According to r²SCAN+rVV10//rev-vdW-DF2, the elementary step HCOOH* → CHOH* + O* on Cl-covered Mo(321) with 7.2 preadsorbed Cl atoms per nm² (slab area 1.11 × 10⁻¹⁴ cm² per cell) (remark: the same calculation in rev-vdW-DF2 missed its lab check on clean surfaces' barriers; the layer rearranges into a higher form than its reference, and a lower one may exist; any barrier to entering the layer is left out) has a transition-state energy referenced to the vapor-phase reactant of -0.99 eV.